PBEsol predicts that PbZr3Ba4O12 (space group Im-3m) has a direction-averaged optical dielectric constant of 5.044, a zero-frequency electronic refractive index (directional average) of 2.246 and a birefringence n∥ − n⊥ relative to the optic axis of 0.000.
PBEsol gives BaSr2CdTe4 (space group P2/m) (remark: doubtful) a direction-averaged optical dielectric constant of 8.187 and a zero-frequency electronic refractive index (directional average) of 2.861.